DFT results

According to rev-vdW-DF2, Ru(C$_{2}$H$_{4}$)Cl(CO)$_{3}$* on Ru(0001) (remark: a ligand is bound by another atom than usual; some starts fell apart, so it may be short-lived) has a shortest bond from adsorbate Ru to surface Ru of 2.66 Å, a shortest bond from adsorbate C to surface Ru of 2.02 Å, a shortest bond from adsorbate O to surface Ru of 2.23 Å, a shortest bond from adsorbate Cl to surface Ru of 2.41 Å, a longest Ru-C bond length within the adsorbate of 2.32 Å and a C-C bond length within the adsorbate of 1.38 Å.